DFT results

hybrid DFT (HSE06) gives a tetragonal intermetallic WIr(110) slab [P4/mmm] (7.8 Å film) a near-Fermi-level density of states (DOS, window half-width ≈ 0.2 eV) of 0.658 states/eV per atom. r2SCAN+SOC predicts that a rhombohedral intermetallic SrMg₂Rh(11-20) slab [R3m] (11.5 Å film) has a near-Fermi-level density of states (DOS, window half-width ≈ 0.2 eV) of 0.521 states/eV per atom. DFT (LDA) gives tetragonal intermetallic V₄Fe₅Ga [P4/mmm] a near-Fermi-level density of states (DOS, window half-width ≈ 0.2 eV) of 1.142 states/eV per atom, a spin polarisation in the vicinity of the Fermi level of 56.15 % and a highest spin moment of any atom of 0.813 μB. DFT-PBEsol gives the (110) surface of AuAg3 [Cmcm] (9.9 Å film) a near-Fermi-level density of states (DOS, window half-width ≈ 0.2 eV) of 0.248 states/eV per atom.